bixbyite diindium trioxide (Ia-3, No. 206), V(In), charge +2, spin 3/2, on the In site with 6 O at a mean 2.19 Å, about C2 symmetry, nucleus: In with 6 O at 2.15 to 2.24 Å, 4.79 Å from the atom with the most spin
functional: HSE06 hybrid DFT
remark: a lower, rearranged state exists; the state is in doubt; the ground state is unsure; the sign means little, as η is near 1
quadrupolar coupling constant CQ of ¹¹⁵In: -81.2 MHz
EFG asymmetry parameter η: 0.93

indium gallium zinc oxide (P2/m, No. 10), Os(Ga), Ga and Zn ordered in rows, charge +2, spin 1/2, about Cs symmetry, nucleus: In with 6 O at 2.13 to 2.26 Å, 3.68 Å from the atom with the most spin, mean of 2 alike
functional: HSE06 hybrid DFT
remark: the sign means little, as η is near 1
quadrupolar coupling constant CQ of ¹¹⁵In: 157 MHz
EFG asymmetry parameter η: 0.98